Compound  Case  Functional  Remark  Result
bond scission of adsorbed CH3C(N)CH2O that gives CH3C(CH2)N* and O* on copper (111)  -  harmonic transition-state theory on rev-vdW-DF2  this method missed its lab check on barriers  base-10 logarithm of the forward reaction rate constant in s⁻¹ at 200 °C 0.8; base-10 logarithm of the forward reaction rate constant in s⁻¹ at 300 °C 2.8; base-10 logarithm of the forward reaction rate constant in s⁻¹ at 400 °C 4.3; log10 of the reverse rate constant in s⁻¹ at 300 °C, per site at unit coverages 7.6
pristine Si(100) in the p(2×2) asymmetric-dimer structure  band of the antisymmetric C-H stretch of CH3 bonded to C (mixed with the antisymmetric C-H stretch of CH3 bonded to N; 8 modes per cell) at the reacting site after the step Hf(NEtMe)4 → Hf(NEtMe)3* + NEtMe*, simulation cell of 1.2 nm²  PBEsol  not checked against measurements; the product may have lower forms  IR intensity per cell from the dynamic dipole normal to the surface 21 km/mol